crystal, space group, functional, result, measured
Ba2HgSe2, P4/nmm, HSEsol, computed band gap E_g 0.54 eV, -
monoclinic MnF3, P2_1/c, r2SCAN+U, ρ 3.55 g/cm3, "MnF3 (triclinic, distorted rhombohedral, P-1): density = 3.66 g/cm³ (powder, X-ray diffraction)"
trigonal NiZr2S4, P-3m1, r2SCAN+rVV10, ρ 4.60 g/cm3; energy relative to the most stable decomposition products 8 meV per atom; cohesion energy 5.74 eV atom⁻¹; DOS(E_F) 0.02 per eV per atom, -
trigonal Cs2Al2Sb2O7, P-3m1, r2SCAN+rVV10, ΔE_f -2.36 eV atom⁻¹, -
monoclinic Ca2TaMoO6, P2_1/m, r2SCAN+U, ρ 6.14 g/cm3; energy relative to the most stable decomposition products -20 meV per atom, -
cubic CaMn3C4, P-43m, DFT-r2SCAN, ΔE_f 0.50 eV atom⁻¹, -
monoclinic K2Ga3Te4, C2/m, DFT-r2SCAN, ρ 4.27 g/cm3; cohesion energy 2.89 eV atom⁻¹, -
rhombohedral Cs2NaPd3Tl4, R3m, DFT-r2SCAN, computed band gap E_g 0.00 eV, -
rhombohedral UB9, R-3m, DFT-PBE, ρ 6.55 g/cm3; energy relative to the most stable decomposition products 51 meV per atom; cohesion energy 6.52 eV atom⁻¹; DOS(E_F) 0.30 per eV per atom, -
tetragonal ordered Sr0.5Ca0.5Ni4Sn2, I422, DFT-r2SCAN, ΔE_f -0.30 eV atom⁻¹, -
monoclinic NaZr2TiF11, C2/m, DFT-r2SCAN, average volume per atom 14.7 Å³ per atom, -
Ta2VO4, Pnnm, DFT-r2SCAN, computed band gap E_g 1.43 eV, -